| Compound | Symmetry | Theory | Result |
|---|---|---|---|
| B2Hf2In | P-6m2 | r²SCAN, with independent particles | thin-film extinction coefficient (k) at λ = 193 nm 1.92; thin-film refractive index (n) at λ = 193 nm 1.81; thickness for OD 3 at 193 nm 56 nm |
| GaO12ScTa2Ti2 | Cmm2 | r²SCAN with the gap of HSE06, with independent particles | thin-film extinction coefficient (k) at λ = 193 nm 0.96; thin-film refractive index (n) at λ = 193 nm 2.46 |
| CdMn4S8Zn3 | P-4 | r²SCAN with the gap of HSE06, with independent particles | thin-film extinction coefficient (k) at λ = 193 nm 1.18; thin-film refractive index (n) at λ = 193 nm 2.25 |
| pyrochlore O7Ti2Y2 | - | r²SCAN with the gap of HSE06, with independent particles | thin-film extinction coefficient (k) at λ = 193 nm 0.89; thin-film refractive index (n) at λ = 193 nm 1.96 |
| Ru2SbTi | I4/mmm | r²SCAN+rVV10, with independent particles | thin-film extinction coefficient (k) at λ = 193 nm 2.08; thin-film refractive index (n) at λ = 193 nm 1.86; thickness for OD 3 at 193 nm 51 nm |
| NaNbO5Si | Pnma | r²SCAN with the gap of HSE06, with independent particles | thin-film extinction coefficient (k) at λ = 193 nm 1.11; thin-film refractive index (n) at λ = 193 nm 2.32 |
| Mg2Hf2Te4IBr3 | P3m1 | r²SCAN+rVV10, with independent particles | thin-film extinction coefficient (k) at λ = 193 nm 1.28; thin-film refractive index (n) at λ = 193 nm 2.27 |
| GeO6TiV | P4_2nm | r²SCAN+U with the gap of HSE06, with independent particles | thin-film extinction coefficient (k) at λ = 193 nm 1.21; thin-film refractive index (n) at λ = 193 nm 2.19 |
| delafossite CuAlO2 | R-3m | r²SCAN+U with the gap of HSE06, with independent particles | thin-film extinction coefficient (k) at λ = 193 nm 1.40; thin-film refractive index (n) at λ = 193 nm 1.39 |
| BiGaO4 | Cmmm | r²SCAN, with independent particles | thin-film extinction coefficient (k) at λ = 193 nm 0.61; thin-film refractive index (n) at λ = 193 nm 1.98; thickness for OD 3 at 193 nm 174 nm |
| NbNiO6Sb | P4_2nm | r²SCAN+U with the gap of HSE06, with independent particles | thin-film extinction coefficient (k) at λ = 193 nm 1.30; thin-film refractive index (n) at λ = 193 nm 2.11 |
| Ag6SnBi | Pmm2 | r²SCAN, with independent particles | thin-film extinction coefficient (k) at λ = 193 nm 1.44; thin-film refractive index (n) at λ = 193 nm 0.98 |